Calculated properties

Task: estimate the r²SCAN+rVV10 result for the reaction MoCl5 → MoCl4* + Cl* at a full inhibitor layer of bis(dimethylamino)dimethylsilane (bound by SiMe2(NMe2)2 → SiC4H12N* + C2H6N*; 1.1 per nm²), less one molecule per cell, on clean (100) surface of TiN (lateral cell area: 1.78 nm²).
Answer: Bader atomic charge of the Ti atom taking part in the reaction, at the transition state 1.92 e, Bader atomic charge of the Mo atom taking part in the reaction, at the transition state 1.36 e and Bader atomic charge of the Cl atom taking part in the reaction, at the transition state -0.69 e